Calculated properties

Within PBEsol on HSE06+D3(BJ) geometries, an O dangling bond (backed by one Al) (charge -1; 1.7 Å into the amorphous Al2O3 from the interface; nearest its centre are O at 0.0 Å, H at 1.0 Å and Al at 1.8 Å) in a stack of amorphous Al2O3 film on a monolayer of WSe2 (remark: atoms' shifts narrowly missed their lab check; one small model of the interface; includes a wider rearrangement of the stack; a bond of the stack has broken; the defect has rebonded away from its first site) is found to have an initial-state O 1s binding-energy shift caused by the defect (one atom 3.3 Å from the defect's centre) of -0.56 eV, an initial-state O 1s binding-energy shift caused by the defect (one atom 3.4 Å from the defect's centre) of -0.42 eV and an initial-state Al 2p binding-energy shift caused by the defect (one atom 3.4 Å from the defect's centre) of -0.38 eV.

Al on Si's site (3.0 Å into the amorphous SiO2 from the electrode's outer plane; nearest its centre are Al at 0.0 Å, O at 1.7 Å and O at 1.7 Å) in a stack of amorphous SiO2 sandwiched between W(110) electrodes with 1.8 additional O atoms/nm² was studied in PBEsol on r2SCAN geometries (remark: atoms' shifts narrowly missed their lab check; one small model of the interface; the stack has a lower, rebuilt form; includes a wider rearrangement of the stack), where its initial-state O 1s binding-energy shift caused by the defect (one atom 1.7 Å from the defect's centre, the lower in value of 2 sorts there) equals -1.26 eV, its initial-state O 1s binding-energy shift caused by the defect (one atom 1.7 Å from the defect's centre, the higher in value of 2 sorts there) equals -1.01 eV, its initial-state O 1s binding-energy shift caused by the defect (one atom 1.8 Å from the defect's centre, the lower in value of 2 sorts there) equals -1.25 eV, its initial-state O 1s binding-energy shift caused by the defect (one atom 1.8 Å from the defect's centre, the higher in value of 2 sorts there) equals 0.61 eV, its initial-state Si 2p binding-energy shift caused by the defect (one atom 2.9 Å from the defect's centre) equals -0.70 eV and its initial-state O 1s binding-energy shift caused by the defect (one atom 3.1 Å from the defect's centre) equals 0.23 eV.

Within PBEsol on HSE06 geometries, interstitial O (charge 0; 0.4 Å into the amorphous SiO2 from the interface; nearest its centre are O at 0.0 Å, Si at 1.6 Å and Al at 1.7 Å) in a stack of amorphous Al2O3 on amorphous SiO2 (remark: atoms' shifts narrowly missed their lab check; one small model of the interface; includes a wider rearrangement of the stack; atoms move off their sites; a lower structure may be missing) is found to have an initial-state O 1s binding-energy shift caused by the defect (one atom 3.2 Å from the defect's centre) of 0.07 eV, an initial-state O 1s binding-energy shift caused by the defect (one atom 3.3 Å from the defect's centre) of -0.23 eV, an initial-state Si 2p binding-energy shift caused by the defect (one atom 3.5 Å from the defect's centre) of -0.15 eV and an initial-state O 1s binding-energy shift caused by the defect (one atom 3.5 Å from the defect's centre) of 3.35 eV.

An O vacancy (charge 0; 1.1 Å into the amorphous HfO2 from the SiO2/HfO2 interface nearest the channel's upper face; nearest its centre are Hf at 2.0 Å, Hf at 2.1 Å and Hf at 2.2 Å) in a stack of HfO2/SiO2 on Si(001) was studied in PBEsol on HSE06 geometries (remark: atoms' shifts narrowly missed their lab check; one small model of the interface), where its initial-state O 1s binding-energy shift caused by the defect (one atom 3.4 Å from the defect's centre) equals -0.02 eV, its initial-state O 1s binding-energy shift caused by the defect (one atom 3.5 Å from the defect's centre) equals 0.00 eV and its initial-state Si 2p binding-energy shift caused by the defect (one atom 3.6 Å from the defect's centre) equals 0.04 eV.

Within PBEsol on HSE06+D3(BJ) geometries, an O vacancy (charge +2; 3.2 Å into the amorphous HfO2 from the interface; nearest its centre are Hf at 2.1 Å, Hf at 2.2 Å and O at 2.2 Å) in a stack of amorphous HfO2 film on a monolayer of WS2 (remark: atoms' shifts narrowly missed their lab check; one small model of the interface) is found to have an initial-state O 1s binding-energy shift caused by the defect (mean over 2 atoms 2.8 Å from the defect's centre, the lower in value of 2 sorts there) of 0.43 eV, an initial-state O 1s binding-energy shift caused by the defect (one atom 2.8 Å from the defect's centre, the higher in value of 2 sorts there) of 0.66 eV, an initial-state O 1s binding-energy shift caused by the defect (one atom 3.0 Å from the defect's centre) of 0.47 eV, an initial-state O 1s binding-energy shift caused by the defect (one atom 3.1 Å from the defect's centre) of 0.51 eV, an initial-state Hf 4f binding-energy shift caused by the defect (one atom 3.1 Å from the defect's centre) of 0.35 eV and an initial-state O 1s binding-energy shift caused by the defect (one atom 3.3 Å from the defect's centre, the lower in value of 2 sorts there) of 0.28 eV.

An O vacancy (charge 0; 2.7 Å into the amorphous HfO2 from the interface; nearest its centre are Hf at 2.1 Å, Hf at 2.1 Å and Hf at 2.1 Å) in a stack of HfO2/Si(001) was studied in PBEsol on HSE06 geometries (remark: atoms' shifts narrowly missed their lab check; one small model of the interface), where its initial-state O 1s binding-energy shift caused by the defect (one atom 3.5 Å from the defect's centre) equals 0.02 eV, its initial-state Si 2p binding-energy shift caused by the defect (one atom 3.6 Å from the defect's centre) equals 0.01 eV and its initial-state O 1s binding-energy shift caused by the defect (one atom 3.8 Å from the defect's centre) equals -0.01 eV.

An O vacancy with 2 N in place of 2 O beside it (charge +3; spin moment 1 μB; 0.8 Å into the amorphous Al2O3 from the interface; nearest its centre are N at 0.2 Å, N at 1.3 Å and Al at 1.9 Å) in a stack of amorphous Al2O3 on an amorphous InGaZn4O7 substrate was studied in PBEsol on HSE06 geometries (remark: atoms' shifts narrowly missed their lab check; one small model of the interface; includes a wider rearrangement of the stack; atoms move off their sites), where its initial-state O 1s binding-energy shift caused by the defect (one atom 2.9 Å from the defect's centre, the lower in value of 2 sorts there) equals 0.55 eV, its initial-state O 1s binding-energy shift caused by the defect (one atom 2.9 Å from the defect's centre, the higher in value of 2 sorts there) equals 1.17 eV, its initial-state O 1s binding-energy shift caused by the defect (one atom 3.0 Å from the defect's centre, the lower in value of 2 sorts there) equals 0.54 eV, its initial-state O 1s binding-energy shift caused by the defect (one atom 3.0 Å from the defect's centre, the higher in value of 2 sorts there) equals 1.52 eV, its initial-state O 1s binding-energy shift caused by the defect (one atom 3.1 Å from the defect's centre) equals 1.19 eV and its initial-state Zn 2p binding-energy shift caused by the defect (one atom 3.2 Å from the defect's centre) equals 1.17 eV.

Within PBEsol on r2SCAN geometries, N on O's site (1.3 Å outside the electrode's outer plane; nearest its centre are N at 0.0 Å, W at 2.0 Å and W at 2.1 Å) in a stack of amorphous HfO2 between W(110) electrodes with 6.2 more O per nm² (remark: atoms' shifts narrowly missed their lab check; one small model of the interface; the stack has a lower, rebuilt form) is found to have an initial-state O 1s binding-energy shift caused by the defect (one atom 3.5 Å from the defect's centre, the higher in value of 2 sorts there) of 0.03 eV, an initial-state W 4f binding-energy shift caused by the defect (one atom 3.6 Å from the defect's centre) of 0.03 eV and an initial-state W 4f binding-energy shift caused by the defect (one atom 3.7 Å from the defect's centre) of 0.05 eV.